At the DFT (r2SCAN) level, Hf3CP2 (P-3m1, No. 164) shows a Hf 5d contribution to N(E_F) in states per eV per Hf atom of 0.43, a C 2p contribution to N(E_F) in states per eV per C atom of 0.13 and a P 3p contribution to N(E_F) in states per eV per P atom of 0.12. According to r²SCAN+rVV10, SrZrTe4 (Cmcm, No. 63) has a Sr 4d contribution to N(E_F) in states per eV per Sr atom of 0.14, a Zr 4d contribution to N(E_F) in states per eV per Zr atom of 0.10, a Te 5s contribution to N(E_F) in states per eV per Te atom of 0.017 and a Te 5p contribution to N(E_F) in states per eV per Te atom of 0.51. At the DFT (r2SCAN) level, Sc5Ru2 (C2/c, No. 15) shows a Sc 3d contribution to N(E_F) in states per eV per Sc atom of 0.83 and a Ru 4d contribution to N(E_F) in states per eV per Ru atom of 0.25. At the DFT (r2SCAN) level, CuAu2Zn (I-4m2, No. 119) shows a Cu 3d contribution to N(E_F) in states per eV per Cu atom of 0.11, an Au 5d contribution to N(E_F) in states per eV per Au atom of 0.068 and a Zn 3d contribution to N(E_F) in states per eV per Zn atom of 0.006. According to DFT (r2SCAN), ZrNiAl3 (Pnma) has a Zr 4d contribution to N(E_F) in states per eV per Zr atom of 1.08, a Ni 3d contribution to N(E_F) in states per eV per Ni atom of 0.25 and an Al 3p contribution to N(E_F) in states per eV per Al atom of 0.17. According to DFT (r2SCAN), Ca3Cm2Sb3O14 (P-1) has a Ca 3d contribution to N(E_F) in states per eV per Ca atom of 0.005, a Cm-6d N(E_F) in states per eV per Cm atom of 0.007, a Cm-5f N(E_F) in states per eV per Cm atom of 0.27, a Sb 5s contribution to N(E_F) in states per eV per Sb atom of 0.00, a Sb 5p contribution to N(E_F) in states per eV per Sb atom of 0.002 and an O 2p contribution to N(E_F) in states per eV per O atom of 0.034. According to DFT (r2SCAN), BaMg4Au (Pmma, No. 51) has a Ba 5d contribution to N(E_F) in states per eV per Ba atom of 1.27 and an Au 5d contribution to N(E_F) in states per eV per Au atom of 0.046. According to DFT (r2SCAN), NdRh3B2 (P6/mmm, No. 191) has a Nd 5d contribution to N(E_F) in states per eV per Nd atom of 0.54, a Rh 4d contribution to N(E_F) in states per eV per Rh atom of 0.46 and a B 2p contribution to N(E_F) in states per eV per B atom of 0.29. According to DFT (r2SCAN), Ho11In6Ge4 (I4/mmm, No. 139) has a Ho 5d contribution to N(E_F) in states per eV per Ho atom of 0.44, an In 5s contribution to N(E_F) in states per eV per In atom of 0.019, an In 5p contribution to N(E_F) in states per eV per In atom of 0.39, a Ge 4s contribution to N(E_F) in states per eV per Ge atom of 0.004 and a Ge 4p contribution to N(E_F) in states per eV per Ge atom of 0.13. According to DFT (r2SCAN), V2Rh9Pt (P4/mmm) has a V 3d contribution to N(E_F) in states per eV per V atom of 0.76, a Rh 4d contribution to N(E_F) in states per eV per Rh atom of 0.76 and a Pt 5d contribution to N(E_F) in states per eV per Pt atom of 0.95. At the r²SCAN+U level, Ni2MnIrO8 (Cmmm) shows a Ni 3d contribution to N(E_F) in states per eV per Ni atom of 0.28, a Mn 3d contribution to N(E_F) in states per eV per Mn atom of 0.18, an Ir 5d contribution to N(E_F) in states per eV per Ir atom of 0.54 and an O 2p contribution to N(E_F) in states per eV per O atom of 0.32. At the DFT (r2SCAN) level, Sr3La3Au4 (Amm2, No. 38) shows a Sr 4d contribution to N(E_F) in states per eV per Sr atom of 0.59, a La 5d contribution to N(E_F) in states per eV per La atom of 1.26, a La 4f contribution to N(E_F) in states per eV per La atom of 0.11 and an Au 5d contribution to N(E_F) in states per eV per Au atom of 0.049. At the r²SCAN+rVV10 level, Ag2MnSbSe4 (Pmn21) shows an Ag 4d contribution to N(E_F) in states per eV per Ag atom of 0.043, a Mn 3d contribution to N(E_F) in states per eV per Mn atom of 0.095, a Sb 5s contribution to N(E_F) in states per eV per Sb atom of 0.17, a Sb 5p contribution to N(E_F) in states per eV per Sb atom of 0.030 and a Se 4p contribution to N(E_F) in states per eV per Se atom of 0.20. At the DFT (r2SCAN) level, YAgIn (Pnma) shows an Y 4d contribution to N(E_F) in states per eV per Y atom of 0.71, an Ag 4d contribution to N(E_F) in states per eV per Ag atom of 0.064, an In 5s contribution to N(E_F) in states per eV per In atom of 0.017 and an In 5p contribution to N(E_F) in states per eV per In atom of 0.46. According to DFT (r2SCAN), NbIr2Zn (I4/mmm, No. 139) has a Nb 4d contribution to N(E_F) in states per eV per Nb atom of 0.42, an Ir 5d contribution to N(E_F) in states per eV per Ir atom of 0.27 and a Zn 3d contribution to N(E_F) in states per eV per Zn atom of 0.011. At the r²SCAN+rVV10 level, NiAu2Sb6 (P-31m, No. 162) shows a Ni 3d contribution to N(E_F) in states per eV per Ni atom of 0.45, an Au 5d contribution to N(E_F) in states per eV per Au atom of 0.13, a Sb 5s contribution to N(E_F) in states per eV per Sb atom of 0.057 and a Sb 5p contribution to N(E_F) in states per eV per Sb atom of 0.35. At the DFT (r2SCAN) level, ordered IrIn0.5Al0.5 (P4/mmm, No. 123) shows an Ir 5d contribution to N(E_F) in states per eV per Ir atom of 0.43, an In 5s contribution to N(E_F) in states per eV per In atom of 0.015, an In 5p contribution to N(E_F) in states per eV per In atom of 0.13 and an Al 3p contribution to N(E_F) in states per eV per Al atom of 0.098. At the DFT (r2SCAN) level, Mg2InSi (P21/m) shows an In 5s contribution to N(E_F) in states per eV per In atom of 0.093, an In 5p contribution to N(E_F) in states per eV per In atom of 0.38 and a Si 3p contribution to N(E_F) in states per eV per Si atom of 0.25. According to DFT (r2SCAN), La3Cu2Zn2Si4 (Immm) has a La 5d contribution to N(E_F) in states per eV per La atom of 0.75, a La 4f contribution to N(E_F) in states per eV per La atom of 0.075, a Cu 3d contribution to N(E_F) in states per eV per Cu atom of 0.11, a Zn 3d contribution to N(E_F) in states per eV per Zn atom of 0.017 and a Si 3p contribution to N(E_F) in states per eV per Si atom of 0.23. According to DFT (r2SCAN), Y5Rh2Pt2 (Cmce, No. 64) has an Y 4d contribution to N(E_F) in states per eV per Y atom of 0.54, a Rh 4d contribution to N(E_F) in states per eV per Rh atom of 0.23 and a Pt 5d contribution to N(E_F) in states per eV per Pt atom of 0.11. According to DFT (r2SCAN), GdV6Sn6 (P6/mmm, No. 191) has a Gd 5d contribution to N(E_F) in states per eV per Gd atom of 0.48, a Gd 4f contribution to N(E_F) in states per eV per Gd atom of 0.026, a V 3d contribution to N(E_F) in states per eV per V atom of 0.70, a Sn 5s contribution to N(E_F) in states per eV per Sn atom of 0.010 and a Sn 5p contribution to N(E_F) in states per eV per Sn atom of 0.13. At the DFT (r2SCAN) level, RuRh3Pt12 (P4/mmm, No. 123) shows a Ru 4d contribution to N(E_F) in states per eV per Ru atom of 1.05, a Rh 4d contribution to N(E_F) in states per eV per Rh atom of 2.07 and a Pt 5d contribution to N(E_F) in states per eV per Pt atom of 1.40. According to DFT (r2SCAN), Pd2Pt4Cu (C2/m) has a Pd 4d contribution to N(E_F) in states per eV per Pd atom of 1.28, a Pt 5d contribution to N(E_F) in states per eV per Pt atom of 1.34 and a Cu 3d contribution to N(E_F) in states per eV per Cu atom of 0.37. At the DFT (r2SCAN) level, NiRh2Ir2 (Immm) shows a Ni 3d contribution to N(E_F) in states per eV per Ni atom of 1.11, a Rh 4d contribution to N(E_F) in states per eV per Rh atom of 1.05 and an Ir 5d contribution to N(E_F) in states per eV per Ir atom of 1.14.